Simulation summary

r²SCAN with HSE06 band edges gives an AlTc gate electrode on a-HfO₂ (remark: a learned potential made the glass; doubtful) a Schottky barrier height for holes of 4.151 eV.

r²SCAN with HSE06 band edges gives an Au₃W gate electrode on a-Al₂O₃ (remark: a learned potential made the glass; doubtful) a Schottky barrier height for holes of 3.538 eV.

r²SCAN with HSE06 band edges gives a largely disordered NbY gate electrode on a-Al₂O₃, with 4.5 O/nm² at the interface (remark: a learned potential made the glass; doubtful) a Schottky barrier height for holes of 5.253 eV.

r²SCAN+rVV10 with HSE06 band edges gives an α2-Ti₃Al(0001) contact to tetragonal thallium indium diselenide (110) (remark: this method failed a lab check: a barrier's change between two metals on one substrate) a Schottky barrier height for holes of 0.43 eV.